DFT results

- amorphous In-Zn oxide (In:Zn = 1:1), O atom (bonded to 2 In and 2 Zn; to 1 In and 2 Zn without the defect; 2.86 Å from the defect) at interstitial H (charge -1; as H on metal; nearest metals In at 1.8 Å, In at 1.9 Å, Zn at 2.9 Å, Zn at 3.0 Å and Zn at 3.2 Å): r²SCAN (remark: such values missed their lab check; a learned potential made the glass; usually not the lowest form at this charge) ¹⁷O quadrupole coupling C_Q (eQV_zz/h) -1.26 MHz, quadrupole asymmetry parameter η 0.58
- amorphous In-Ga-Zn-O (In:Ga:Zn = 1:1:2), O atom (bonded to 1 In, 1 Ga and 2 Zn; 3.01 Å from the defect) at interstitial H (charge -1; as a hydroxyl; nearest metals Zn at 2.4 Å, Zn at 2.5 Å, Zn at 2.6 Å, Zn at 2.7 Å and In at 2.8 Å): r²SCAN (remark: such values missed their lab check; a learned potential made the glass; it may ionize in a larger cell; metals trap two of the electrons, and in HSE06 such forms are almost never as stable as charge +1; the sign means little, as η is near 1) ¹⁷O quadrupole coupling C_Q (eQV_zz/h) -2.12 MHz, quadrupole asymmetry parameter η 0.92
- amorphous In-Ga-Zn oxide (In:Ga:Zn = 2:1:3), O atom (bonded to 1 In, 1 Ga and 1 Zn at 1.86 to 2.08 Å), defect-free, quenched sample 5: HSE06 on r²SCAN geometries (remark: such values missed their lab check; a learned potential made the glass) ¹⁷O quadrupole coupling C_Q (eQV_zz/h) 5.34 MHz
- amorphous Ga2O3, O atom (bonded to 3 Ga; 3.58 Å from the defect) at an O vacancy (charge +2; the missing O was bonded to 3 Ga; nearest metals Ga at 2.4 Å, Ga at 2.7 Å, Ga at 2.8 Å, Ga at 3.0 Å and Ga at 3.0 Å): HSE06 on r²SCAN geometries (remark: such values missed their lab check; a learned potential made the glass) ¹⁷O quadrupole coupling C_Q (eQV_zz/h) 5.67 MHz
- amorphous In-Ga-Zn-O (In:Ga:Zn = 3:2:1), O atom (bonded to 2 In and 2 Zn; 3.62 Å from the defect) at interstitial H (charge +1; as a hydroxyl; nearest metals In at 2.4 Å, In at 2.6 Å, Ga at 3.0 Å, In at 3.1 Å and In at 3.3 Å): HSE06 on r²SCAN geometries (remark: such values missed their lab check; a learned potential made the glass; the sign means little, as η is near 1) ¹⁷O quadrupole coupling C_Q (eQV_zz/h) -1.48 MHz
- amorphous In-Ga-Zn oxide (In:Ga:Zn = 2:1:2), O atom (neighbours Zn at 1.86 Å (which has 4 O), Zn at 1.95 Å (4 O), In at 2.02 Å (5 O); 2.81 Å from the defect) at an O vacancy holding one H (charge -1; as H on metal; the missing O was bonded to 1 Ga and 3 Zn; nearest metals Zn at 1.7 Å, Ga at 2.1 Å, Zn at 2.5 Å, Zn at 2.8 Å and In at 2.8 Å): r²SCAN (remark: such values missed their lab check; a learned potential made the glass; it may ionize in a larger cell; metals trap two of the electrons, and in HSE06 such forms are almost never as stable as charge +1; the sign means little, as η is near 1) ¹⁷O quadrupole coupling C_Q (eQV_zz/h) 3.43 MHz, quadrupole asymmetry parameter η 0.92
- amorphous ternary oxide containing indium and gallium in a mole ratio of 1 to 2, O atom (bonded to 1 In and 2 Ga; 3.40 Å from the defect) at an O vacancy holding one H (charge -1; as H on metal; the missing O was bonded to 1 In and 2 Ga; nearest metals Ga at 1.6 Å, In at 1.7 Å, Ga at 2.1 Å, Ga at 3.2 Å and Ga at 3.8 Å): r²SCAN (remark: such values missed their lab check; a learned potential made the glass; metals trap two of the electrons, and in HSE06 such forms are almost never as stable as charge +1) ¹⁷O quadrupole coupling C_Q (eQV_zz/h) 4.67 MHz, quadrupole asymmetry parameter η 0.12
- amorphous ternary oxide containing gallium and zinc in a mole ratio of 5 to 1, O atom (bonded to 1 Ga and 2 Zn; 3.78 Å from the defect) at an O vacancy with one H 2.8 Å away (charge -1; as H on metal; the missing O was bonded to 3 Ga; the metals nearest to the vacant site are Ga at 1.5 Å, Ga at 1.6 Å, Ga at 2.3 Å, Ga at 2.9 Å and Ga at 3.1 Å): LAK on r²SCAN geometries (remark: such values missed their lab check; a learned potential made the glass; metals trap two of the electrons) ¹⁷O quadrupole coupling C_Q (eQV_zz/h) 4.64 MHz
- amorphous ternary oxide containing indium and zinc in a mole ratio of 1 to 3, O atom (bonded to 1 In and 3 Zn; 2.79 Å from the defect) at an O vacancy with one H 2.4 Å away (charge -1; as H on metal; the missing O was bonded to 1 In and 3 Zn; the metals nearest to the vacant site are In at 1.7 Å, Zn at 1.8 Å, Zn at 2.0 Å, Zn at 2.3 Å and In at 3.3 Å): HSE06 on r²SCAN geometries (remark: such values missed their lab check; a learned potential made the glass; it may ionize in a larger cell; metals trap two of the electrons, and in HSE06 such forms are almost never as stable as charge +1) ¹⁷O quadrupole coupling C_Q (eQV_zz/h) 5.08 MHz
- amorphous ternary oxide containing indium and gallium in a mole ratio of 3 to 1, O atom (bonded to 3 In and 1 Ga at 1.85 to 2.64 Å), quenched, defect-free, sample ID 6: HSE06 on r²SCAN geometries (remark: such values missed their lab check; a learned potential made the glass) ¹⁷O quadrupole coupling C_Q (eQV_zz/h) 3.17 MHz
- amorphous ternary oxide containing indium and gallium in a mole ratio of 1 to 1, O atom (bonded to 3 Ga at 1.85 to 1.95 Å), quenched, defect-free, sample ID 5: HSE06 on r²SCAN geometries (remark: such values missed their lab check; a learned potential made the glass) ¹⁷O quadrupole coupling C_Q (eQV_zz/h) 5.47 MHz
- amorphous ternary oxide containing indium and gallium in a mole ratio of 2 to 1, O atom (bonded to 3 In and 1 Ga at 1.92 to 2.43 Å), quenched, defect-free, sample ID 4: HSE06 on r²SCAN geometries (remark: such values missed their lab check; a learned potential made the glass) ¹⁷O quadrupole coupling C_Q (eQV_zz/h) 2.21 MHz
- amorphous In-Ga-Zn-O (In:Ga:Zn = 1:3:2), O atom (bonded to 1 In and 2 Ga; 3.40 Å from the defect) at an O vacancy (charge 0; the missing O was bonded to 1 In, 2 Ga and 1 Zn; nearest metals In at 1.6 Å, Ga at 2.0 Å, Zn at 2.1 Å, Ga at 2.2 Å and Zn at 3.6 Å): LAK on r²SCAN geometries (remark: such values missed their lab check; a learned potential made the glass) ¹⁷O quadrupole coupling C_Q (eQV_zz/h) 4.49 MHz
- amorphous In-Ga-Zn-O (In:Ga:Zn = 4:1:1), O atom (bonded to 3 In and 1 Zn; 2.59 Å from the defect) at interstitial H (charge -1; as H on metal; nearest metals In at 1.9 Å, In at 2.0 Å, In at 2.7 Å, In at 2.9 Å and In at 3.5 Å): LAK on r²SCAN geometries (remark: such values missed their lab check; a learned potential made the glass; usually not the lowest form at this charge) ¹⁷O quadrupole coupling C_Q (eQV_zz/h) -1.61 MHz
- amorphous In-Zn oxide (In:Zn = 2:1), O atom (bonded to 4 In and 1 Zn; to 3 In and 1 Zn without the defect; 3.74 Å from the defect) at an O vacancy (charge +2; the missing O was bonded to 3 In; nearest metals In at 2.4 Å, In at 2.5 Å, Zn at 2.8 Å, In at 3.2 Å and In at 3.4 Å): r²SCAN (remark: such values missed their lab check; a learned potential made the glass; the sign means little, as η is near 1) ¹⁷O quadrupole coupling C_Q (eQV_zz/h) -1.49 MHz, quadrupole asymmetry parameter η 0.94
- amorphous In-Ga-Zn-O (In:Ga:Zn = 1:4:1), O atom (bonded to 1 In, 2 Ga and 1 Zn; 2.96 Å from the defect) at an O vacancy holding one H (charge -1; as H on metal; the missing O was bonded to 3 Ga; nearest metals Ga at 1.7 Å, Ga at 1.7 Å, Ga at 1.7 Å, Ga at 3.5 Å and Ga at 3.7 Å): LAK on r²SCAN geometries (remark: such values missed their lab check; a learned potential made the glass; metals trap two of the electrons, and in HSE06 such forms are almost never as stable as charge +1) ¹⁷O quadrupole coupling C_Q (eQV_zz/h) 2.19 MHz
- amorphous In-Ga-Zn-O (In:Ga:Zn = 10:1:1), O atom (bonded to 3 In and 1 Ga; 3.02 Å from the defect) at an O vacancy holding two H (charge +2; as one H on metal and a hydroxyl; the missing O was bonded to 2 Ga and 1 Zn; nearest metals Ga at 1.8 Å, Zn at 1.9 Å, Ga at 2.8 Å, Ga at 3.2 Å and In at 3.5 Å): LAK on r²SCAN geometries (remark: such values missed their lab check; a learned potential made the glass) ¹⁷O quadrupole coupling C_Q (eQV_zz/h) -2.14 MHz
- amorphous ternary oxide containing indium and gallium in a mole ratio of 1 to 5, O atom (bonded to 1 In and 2 Ga; 3.65 Å from the defect) at an O vacancy (charge +2; the missing O was bonded to 3 Ga; nearest metals Ga at 1.9 Å, Ga at 2.2 Å, Ga at 2.8 Å, Ga at 3.0 Å and Ga at 3.3 Å): HSE06 on r²SCAN geometries (remark: such values missed their lab check; a learned potential made the glass; includes a lasting rearrangement of the glass) ¹⁷O quadrupole coupling C_Q (eQV_zz/h) 5.45 MHz
- a-InGaZnO<sub>4</sub>, O atom (bonded to 3 Ga; to 1 In and 2 Ga without the defect; 3.70 Å from the defect) at an O vacancy with one H 3.4 Å away (charge -1; as H on metal; the missing O was bonded to 3 In and 1 Ga; the metals nearest to the vacant site are Ga at 1.5 Å, Zn at 1.9 Å, Ga at 2.2 Å, Zn at 3.2 Å and Ga at 3.3 Å): HSE06 on r²SCAN geometries (remark: such values missed their lab check; a learned potential made the glass; metals trap two of the electrons, and in HSE06 such forms are almost never as stable as charge +1) ¹⁷O quadrupole coupling C_Q (eQV_zz/h) 4.65 MHz
- amorphous ternary oxide containing indium and zinc in a mole ratio of 5 to 1, O atom (bonded to 4 In; 2.71 Å from the defect) at an O vacancy holding two H (charge 0; as two H on metals; the missing O was bonded to 3 In; nearest metals In at 1.8 Å, In at 2.3 Å, In at 2.4 Å, In at 3.1 Å and In at 3.3 Å): HSE06 on r²SCAN geometries (remark: such values missed their lab check; a learned potential made the glass) ¹⁷O quadrupole coupling C_Q (eQV_zz/h) 2.69 MHz
- amorphous In-Ga-Zn-O (In:Ga:Zn = 1:2:1), O atom (bonded to 2 Ga and 1 Zn; 3.68 Å from the defect) at an O vacancy (charge +2; the missing O was bonded to 1 In and 2 Ga; nearest metals Ga at 2.1 Å, Ga at 2.3 Å, In at 3.2 Å, In at 3.4 Å and Ga at 3.5 Å): LAK on r²SCAN geometries (remark: such values missed their lab check; a learned potential made the glass; the structure isn't a minimum in HSE06; includes a lasting rearrangement of the glass) ¹⁷O quadrupole coupling C_Q (eQV_zz/h) 3.65 MHz
- amorphous In-Ga-Zn-O (In:Ga:Zn = 2:3:1), O atom (bonded to 1 In, 2 Ga and 1 Zn; 3.98 Å from the defect) at an O vacancy (charge +2; the missing O was bonded to 4 In; nearest metals In at 2.0 Å, In at 2.3 Å, In at 2.3 Å, In at 2.4 Å and Ga at 3.8 Å): r²SCAN (remark: such values missed their lab check; a learned potential made the glass; includes a lasting rearrangement of the glass) ¹⁷O quadrupole coupling C_Q (eQV_zz/h) 3.24 MHz, quadrupole asymmetry parameter η 0.64
- amorphous In-Ga-Zn-O (In:Ga:Zn = 2:1:1), O atom (bonded to 3 In and 1 Zn; to 2 In and 1 Zn without the defect; 3.75 Å from the defect) at an O vacancy with one H 3.1 Å away (charge -1; as H on metal; the missing O was bonded to 1 Ga and 2 Zn; the metals nearest to the vacant site are Zn at 1.6 Å, Ga at 1.6 Å, Zn at 2.2 Å, Zn at 2.6 Å and In at 3.3 Å): r²SCAN (remark: such values missed their lab check; a learned potential made the glass; the structure isn't a minimum in HSE06; it may ionize in a larger cell; metals trap two of the electrons, and in HSE06 such forms are almost never as stable as charge +1) ¹⁷O quadrupole coupling C_Q (eQV_zz/h) -0.81 MHz, quadrupole asymmetry parameter η 0.29
- amorphous ternary oxide containing gallium and zinc in a mole ratio of 1 to 5, O atom (bonded to 4 Zn; 3.17 Å from the defect) at an O vacancy (charge 0; the missing O was bonded to 4 Zn; nearest metals Zn at 1.3 Å, Zn at 1.7 Å, Zn at 1.8 Å, Zn at 2.9 Å and Zn at 3.5 Å): r²SCAN (remark: such values missed their lab check; a learned potential made the glass) ¹⁷O quadrupole coupling C_Q (eQV_zz/h) -3.14 MHz, quadrupole asymmetry parameter η 0.20